r2SCAN ΔSCF on r2SCAN+rVV10 geometries predicts that a C atom (bonded to 3 H and N; C-N 1.48 Å; one of 2 alike) of intact adsorbed Ta(NMe2)5 on bare NiSi(010), in the setting Pnma, whose b is the shortest axis (coverage 0.44 per nm²) (remark: not checked against measurements; the thin slab distorts; the surface is metastable, as it has a lower form; at best metastable, as a reacted form is lower) has a C 1s XPS chemical shift vs. C bonded to 3 H and N in gas-phase Ta[N(CH3)2]5 (adsorbate-free surface work function added) of -0.35 eV, an initial-state part of the C 1s shift (relative to C bonded to 3 H and N in gaseous Ta(NMe2)5, after adding the adsorbate-free surface's work function) of 1.50 eV and a final-state (screening) part of the C 1s shift (relative to C bonded to 3 H and N in gaseous Ta(NMe2)5, after adding the adsorbate-free surface's work function) of -1.85 eV.

HSE06 ΔSCF on r2SCAN+rVV10 geometries gives a C atom (in C7H9Ru; bonded to H, 2 C and Ru; one of 4 alike) of the adsorbed product of the step O-H* + Ru(EtCp)(dmpd) → O-Ru(EtCp)* + Hdmpd (dmpd = 2,4-dimethylpentadienyl) on α-cristobalite SiO2(101) slab with single (Q3) silanols at a coverage of 4.9 nm⁻² (coverage 0.61 × 10¹⁴ cm⁻²) (remark: not checked against measurements; the product may have lower forms) a core-level C 1s binding-energy shift (relative to C bonded to H, 2 C and Ru in gaseous Ru(EtCp)(dmpd), C-C 1.43 Å, C-Ru 2.22 Å) of 0.58 eV.

r2SCAN ΔSCF on r2SCAN+rVV10 geometries gives a C atom (bonded to 3 H and C; one of 3 alike) of intact adsorbed dicobalt hexacarbonyl tert-butylacetylene on clean Ru(0001) (coverage 0.63 × 10¹⁴ cm⁻²) (remark: not checked against measurements; partly dissociated, with a bond stretched by over 18%; a charge-transfer final state, so the main line may lie higher) a core-level C 1s binding-energy shift (relative to C bonded to 3 H and C in gaseous CCTBA, after adding the adsorbate-free surface's work function) of -1.50 eV and a final-state (screening) part of the C 1s shift (relative to C bonded to 3 H and C in gaseous CCTBA, after adding the adsorbate-free surface's work function) of -1.55 eV.

PBEsol ΔSCF on r2SCAN+rVV10 geometries predicts that a C atom (in C9H21O3Ti; bonded to H, O and 2 C; one of 3 alike) of the adsorbed product of the step O-H* + Ti(OiPr)4 → O-Ti(OiPr)3* + iPrOH on HfO2 (amorphous, 6.7 surface OH per nm²) (coverage 0.84 × 10¹⁴ cm⁻²) (remark: not checked against measurements; one small patch, and a learned potential made the glass; the product may have lower forms) has a core-level C 1s binding-energy shift (relative to C bonded to H, O and 2 C in gaseous Ti(OiPr)4) of -1.01 eV.